Hf₂Se₇TeZr₂ in Pm was studied in DFT-r2SCAN (remark: doubtful: it includes the strain energy of another functional's geometry), where its energy of formation equals -1.5 eV/atom.

Within DFT-PBEsol, Sr2Cu2Cr2TeS5 in Pm is found to have an energy of formation of -1.0 eV/atom.

Within PET-MAD-S 1.6+D3(BJ) (machine-learned potential), Al₂C₆Cl₁₀N₂Se₄ in P-1 is found to have an energy of formation of -0.6 eV/atom.

Within DFT-PBEsol, Hg6TeS5 in P31m (remark: doubtful) is found to have an energy of formation of -0.2 eV/atom.

Within BEEF-vdW, Ge₃Pt₄V in I4/mmm is found to have an energy of formation of -0.2 eV/atom.

Cs₂H₅Ni in P4/mmm was studied in DFT-PBEsol, where its energy of formation equals -0.2 eV/atom.

Ga₁₀La₂Ni in I4/mmm was studied in SOGGA, where its energy of formation equals -0.5 eV/atom.

Within DFT-PBEsol, Lu2ZrTaN4 in P2/m is found to have an energy of formation of -1.8 eV/atom.

W2P3 in C2/m was studied in PET-OMAD-S (machine-learned potential), where its energy of formation equals -0.4 eV/atom.

Ga₂HgNiSr in P4/mmm was studied in rSCAN (remark: doubtful: it includes the strain energy of another functional's geometry), where its energy of formation equals -0.3 eV/atom.

Mg₂O₇Ta₂ in C2/m was studied in WC (remark: doubtful: it includes the strain energy of another functional's geometry), where its energy of formation equals -2.9 eV/atom.

Within DFT-HSE06, Mg₂S₂TeZn in Cmc2₁ is found to have an energy of formation of -1.2 eV/atom.

InPSc₂ in R-3m was studied in RPA@r²SCAN, where its energy of formation equals -1.0 eV/atom.

Within DFT-r2SCAN, C₂Nb₂SiTa₂ in R3m (29% unlike-species pairs, R3m ordering) is found to have an energy of formation of -0.5 eV/atom.

MoPt₂W in Cmmm was studied in DFT-r2SCAN, where its energy of formation equals -0.2 eV/atom.

AgAsSr in P-6m2 was studied in DFT-HSE06, where its energy of formation equals -0.8 eV/atom.

Within DFT (LDA), VIr2Zn in P4/mmm (remark: doubtful: it includes the strain energy of another functional's geometry) is found to have an energy of formation of -0.4 eV/atom.

CrCuIn₂S₄ in Amm2 was studied in DFT-r2SCAN, where its energy of formation equals -0.6 eV/atom.

Within DFT (LDA), C4H9AsO4S in Pc (remark: doubtful: it includes the strain energy of another functional's geometry) is found to have an energy of formation of -0.6 eV/atom.

Within PET-MAD-S 1.6 (machine-learned potential), Ga3Al2P4Bi in R3m is found to have an energy of formation of -0.4 eV/atom.

RbCoO6Cl in P312 was studied in DFT-PBEsol, where its energy of formation equals -0.5 eV/atom.

CdCu₄Zr in F-43m was studied in AM05 (remark: doubtful: it includes the strain energy of another functional's geometry), where its energy of formation equals -0.2 eV/atom.

Within vdW-DF2, Pb3Zn2SeTe4 in R3m (remark: doubtful: it includes the strain energy of another functional's geometry) is found to have an energy of formation of -0.2 eV/atom.

FeGa₄Ge₂Sc₂ in I4/mmm was studied in MACE-MPA-0 (machine-learned potential), where its energy of formation equals -0.4 eV/atom.